SevenNet-l3i5 (machine-learned potential) predicts that hexagonal V4SnC2Se(11-20) surface [P-6m2] (7.7 Å thin film) has a surface energy of 1.8 J/m².
HSE12 gives orthorhombic HfPtPd2 [Cmcm] a density of states within about 0.4 eV of the Fermi level of 0.187 states/eV per atom.
HSE06 hybrid DFT predicts that orthorhombic Sc3ZnN [Imma] has a computed gap between filled and empty levels of 0.053 eV.
DFT-LDA predicts that the (001) surface of MgZn2 [C2/c] (4.8 Å film) has a work function of 4.0 eV.
HSEsol predicts that trigonal SrMg2F6(11-20) surface [P-31m] (7.9 Å thin film) has a computed smallest direct gap of 8.117 eV.
r²SCAN+D3(BJ)-ATM gives monoclinic In2Ga3P2Sb3(010) surface [Cm] (4.2 Å thin film) an electron affinity of 3.6 eV.
vdW-DF3-opt1 gives neutral He_i in cubic Rb2NbCl6 [Fm-3m] (pure-element reservoirs, 36-atom supercell) a formation energy of 0.4 eV.
HSE06 hybrid DFT gives NaCl-type GdP a density of states within about 0.2 eV of the Fermi level of 0.055 states/eV per atom, a spin polarisation near the Fermi level of 65.25 % and a largest spin moment on one atom of 6.882 μB.
DFT (PBEsol) predicts that Se_Mg in tetragonal MgC2 [P4_2/mnm] (sublattice concentration 1/16) has a substitution energy of 4.4 eV.
DFT (PBEsol) gives orthorhombic TiIr(010) surface [Cmcm] (12.2 Å thin film) a surface energy of 2.6 J/m².
r2SCAN meta-GGA gives the (100) surface of CuIn2AsS2 [I-4m2] (4.1 Å film) an electron affinity of 4.1 eV.
r2SCAN meta-GGA gives SrRuGe3 [I4mm] a formation energy of -0.4 eV per atom.